First-principles data

baddeleyite (zirconium(IV) oxide), F–Y complex (FO–YZr), ground-state structure at each charge state q | DFT-HSE06 (remark: not checked against measurements) | relaxation volume (charge +1, Fermi level at the valence band top): 6.5 Å³ | relaxation volume (charge +1, Fermi level at the conduction band bottom): 5.9 Å³
H at an interstitial site in amorphous In-Hf oxide (In:Hf = 5:1 at. ratio) | DD-PBE0 (remark: a learned potential made the glass; not checked against measurements) | standard deviation over samples of the transition level (+1/-1, between each charge's most stable site, counting only the hydride at -1): 0.11 eV
S diffusion in bulk Cu | r²SCAN+rVV10 (remark: the same calculation in r2SCAN missed its lab check) | migration barrier of the pair of substitutional S and a vacancy on Cu sites: 0.77 eV
zinc-blende aluminium arsenide [F-43m, no. 216], vacancy–H complex (Va_As–H_i), +2 charge state, C_3v configuration | HSE06 at r²SCAN's lattice | bond length H-Al (at the defect, 64-site cell, one k-point): 1.659 Å
a shorted capacitor of polar (Pca21) Hf0.5Zr0.5O2 (001) between Mo(110) electrodes, 8 cation planes thick, ordered alloy, bcc Mo strained to fit the film, abrupt single-domain model, polarization counted from cubic fluorite, with W in place of the metal of the electrode's first plane at its top interface, at the top electrode | RPBE on r²SCAN+rVV10 geometries (remark: the same calculation in r2SCAN+rVV10 missed its lab check; includes any change in the interface's bonding) | change in the electron barrier on polarization switching (pointing away from the electrode minus toward it): -0.46 eV
K-for-Ni substitution in amorphous Ni50Ta50, site-averaged | DFT-r2SCAN (remark: not checked against measurements; a learned potential made the glass; some hops differ from the host atom's; only 1 site gave a value; sites were chosen for an easy hop of the host's atom) | binding energy to a neighbouring Ni vacancy (positive if they attract): 0.19 eV
otherwise hydrogen-covered GaN(000-1) surface, reaction C2H5* + H* → C2H6(g) (recombinative desorption) at two neighbouring top atoms (N-C2H5 and N-H), H coverage of 3/4 monolayer, surface supercell of 1.05 nm² | RPBE//r²SCAN+rVV10 (remark: r2SCAN+rVV10 missed its lab check on barriers; a spin crossing wasn't calculated) | overall barrier (largest rise from any state to a later one, desorption included): 3.51 eV
V_O near the SiO2/polar-face 4H-SiC interface (model 3), 0.7 Å into the amorphous SiO2 from interface 1, the Si face, (0001), of 4H-SiC against SiO2, total charge 0, reaction: among the atoms of Si-Si + H2, a step that breaks H-H and forms Si-H and Si-H | r²SCAN + transition-state theory with a kT/h prefactor (remark: one path at one site in one model; a more direct path may be much lower; not checked against measurements) | log10 of the zero-point-corrected forward rate per second (at 125 °C): -3.3 | log10 of the zero-point-corrected forward rate per second (at 400 °C): 3.6 | log10 of the zero-point-corrected reverse rate per second (at 125 °C): -26.4 | log10 of the zero-point-corrected reverse rate per second (at 400 °C): -10.1
Zr [P63/mmc], in shear on (0001) along [2-1-10], other stresses relaxed | DFT-r2SCAN | strain normal to the plane (at 1.4% shear strain): 0.0 % | strain normal to the plane (at 3.5% shear strain): 0.0 % | strain normal to the plane (at 7% shear strain): 0.1 % | strain normal to the plane (at 10.5% shear strain): 0.2 % | strain normal to the plane (at 14% shear strain): 0.3 % | strain normal to the plane (at 15.8% shear strain): 0.3 %
near-interface Se vacancy with one extra H atom in the a-Al2O3/1L WSe2 stack, at a depth of 1.6 Å in single-layer WSe2 from interface 1 | HSE06+D3(BJ) (remark: one site in one model; includes a wider rearrangement of the stack; not checked against measurements) | binding energy (positive if bound) relative to a free H atom (charge -1 before and after): 2.79 eV | binding energy (positive if bound) relative to a free H atom (charge -2 before and after): 2.65 eV | binding energy (positive if bound) relative to a free H atom (Fermi level at the CBM of monolayer WSe2): 2.79 eV
initially bare 4H-SiC(11-20), after adsorbing 14.9 S per nm², reaction 1/2 S2(g) → S(surface), 1.07 nm² cell | r²SCAN+rVV10 (remark: this method missed its lab check on metals; a rebuilt layer, which a real surface needn't reach) | mean reaction energy (from zero up to this coverage): -1.41 eV | mean reaction energy (from 7.5 per nm² up to this coverage): -0.63 eV
aqueous Si-O scission with H2PO4⁻ as the etching species (Si(OSiH3)(OH)2-OH cluster for SiO2), plus 3 explicit H2O, etchant conc. 1 M, proceeding associatively | ωB97M-V/SMD//B3LYP-D4 (remark: this method missed its lab check) | Gibbs energy of the reactant complex relative to the separated reactants (25 °C): 7.3 kJ/mol | Gibbs energy of the first transition state relative to the separated reactants (Si-O forms, 25 °C): 38.5 kJ/mol | Gibbs energy of the first intermediate relative to the separated reactants (adduct, 25 °C): 32.9 kJ/mol | Gibbs energy of the second transition state relative to the separated reactants (H transfer, 25 °C): 47.0 kJ/mol | Gibbs energy of the second intermediate relative to the separated reactants (adduct, 25 °C): 42.8 kJ/mol | Gibbs energy of the third transition state relative to the separated reactants (Si-O breaks, 25 °C): 46.5 kJ/mol
bare (110)-oriented W, band of the C-O stretch of CO bonded to Mo (the 2nd highest in wavenumber of 3 such; one mode per cell) at the reacting site after the step Mo(CO)6 → Mo(CO)5* + CO*, lateral cell size 1.1 nm² | r²SCAN+rVV10 (remark: such values missed their lab check in r2SCAN+rVV10; the product may have lower forms) | harmonic wavenumber: 2066 cm-1
bare (0001)-oriented Ru, band of the bend of CH bonded to two C, Pt and Ru (mixed with the twist of CH2 bonded to C and Ru; the 3rd highest in wavenumber of 8 such; one mode per cell) at the reacting site after the step Pt(MeCp)Me3 → C9H15Pt* + H* (Pt(MeCp)Me3 dissociates at a C-H bond of the ring's methyl), lateral cell size 1.0 nm² | rev-vdW-DF2 (remark: not checked against measurements; the product may have lower forms) | infrared intensity (per cell, field normal to the surface): 0.0 km/mol
TiN(100) (clean surface), surface Ti atom (bonded to 5 N, and to C of the adsorbate; 0.1 Å below the adsorbate-free surface's top heavy atom; one of 4 alike) beside reacted CF (split into C (on N and Ti) and F (on Ti)), surface coverage 0.86 nm⁻² | PBEsol ΔSCF on r²SCAN+rVV10 geometries (remark: its lab check passed, but had no case like this; its calibration, in a metal, may not carry over; other products may be lower) | core-level Ti 2p3/2 binding energy (from the Fermi level, calibrated to one measured line): 454.86 eV
the transition state of the gas-phase silylation Ta(CH3O)5 + Si2H6 → Ta(CH3O)4(SiH3) + SiH3OCH3, singlet path | ωB97X-D3(BJ) | magnitude of the imaginary frequency: 179 cm-1 | Ta-H distance (additional bond between the two reactants): 2.27 Å | Ta-H Mayer bond order (additional bond between the two reactants): 0.18 | total Hirshfeld charge on the first reactant's atoms: 0.21 e
Ni(CH2CHCH2)Cp adsorbed on Si-terminated NiSi2(111) precovered with 15.6 Ni per nm², simulation cell of 1.15 nm² in the surface plane | rev-vdW-DF2 (remark: this method missed its lab check on clean surfaces; it binds differently on the clean surface) | change in adsorption energy from the clean surface (positive if weaker): -0.75 eV
cobalt metal [P6_3/mmc, no. 194], migration of the C interstitial, FM | PBEsol on rescaled RPBE geometries (remark: the same calculation in RPBE missed its lab check on diffusivities) | migration barrier for diffusion in three dimensions (without zero-point energy): 1.76 eV | migration barrier for diffusion in three dimensions (with zero-point energy from RPBE): 1.73 eV
cleavage of the Sn–O bond by HF in water for the Sn(OH)-OSnOH cluster model of SnO, 3 added explicit waters, c(etchant) = 1 mol/L, via initial addition of the new group to the metal | ωB97M-V/SMD//B3LYP-D4 (remark: this method missed its lab check; no saddle was found, so a constrained structure stands in for it; includes the metal's uptake of water; the metal may hold too few waters; forms with a further bridge, which can be much lower, were left out) | electronic energy of the second transition state relative to the separated reactants (Sn-O breaks): -133.9 kJ/mol
a-Ga-Zn-O (cation ratio Ga:Zn = 1:5), O atom (bonded to 4 Zn at 1.94 to 2.10 Å), quenched, defect-free, sample ID 7 | DFT-r2SCAN (remark: such values missed their lab check; a learned potential made the glass) | quadrupole coupling C_Q of ¹⁷O: 1.75 MHz | field-gradient asymmetry η: 0.70
uncovered (110) surface of SnO2 with the rutile structure, ordered monolayer of the phosphonic acid C12H24F3O3P (R-PO(OH)2 → RPO3H* + H*, R = 12,12,12-trifluorododecyl, H* on a surface anion) | optB88-vdW on rev-vdW-DF2 geometries (remark: not checked against measurements; sensitive to the slab's thickness; a small difference, which magnifies errors; at one density or more, not every molecule is bonded to the surface; at one density or more, a proton has passed between the heads, so the equation gives their average form) | reaction energy per added molecule (on going from 3.11 to 4.66 per nm², negative if favourable): -2.6 eV
a-In-Ga-O (cation ratio In:Ga = 1:1), O atom (neighbours Ga at 1.82 Å (which has 4 O), Ga at 1.86 Å (5 O), In at 2.09 Å (5 O)), sample 6, generated by quenching, no defect introduced, smeared by 1 eV, energy axis anchored to the peak position measured for ZnO | LAK with a full core hole on r²SCAN geometries (remark: not checked against measurements; a learned potential made the glass) | peak cross-section of the O K-edge absorption (1st of 3 peaks): 1.36 Mb | peak cross-section of the O K-edge absorption (2nd of 3 peaks): 1.05 Mb | peak cross-section of the O K-edge absorption (3rd of 3 peaks): 0.30 Mb
AlN(10-10) (clean surface), C atom (in C2H6N; bonded to 3 H and N; C-N 1.46 Å) of the adsorbed product of the step Ti(NMe2)4 → Ti(NMe2)3* + NMe2*, surface coverage 1.08 nm⁻² | PBEsol ΔSCF on r²SCAN+rVV10 geometries (remark: its lab check passed, but had no case like this; the product may have lower forms) | core-level C 1s binding energy (from the vacuum level of the adsorbate-free surface, calibrated to one measured line): 289.94 eV
a-Ga-Zn-O (cation ratio Ga:Zn = 2:1), O atom (bonded to 2 Ga and 1 Zn; 2.48 Å from the defect) at interstitial H (charge +1; as a hydroxyl; nearest metals Ga at 2.4 Å, Ga at 2.4 Å, Ga at 2.6 Å, Ga at 2.9 Å and Ga at 2.9 Å) | LAK on r²SCAN geometries (remark: such values missed their lab check; a learned potential made the glass; includes a lasting rearrangement of the glass) | quadrupole coupling C_Q of ¹⁷O: 5.76 MHz